Calculations on RbCu2TaTe4 [Pma2] with r²SCAN yield a calculated minimum direct energy gap of 1.46 eV.